formula & space group & theory & result & experiment \\
\hline
Ni$_5$Pd$_4$Fe$_2$Mn & Pmm2 & r2SCAN meta-GGA & net magnetic moment 1.24 μB per atom & - \\
rutile hafnia & - & DFT-LDA & computed smallest direct gap 3.698 eV & HfO2 (phase not stated): smallest direct gap 5.9 eV \\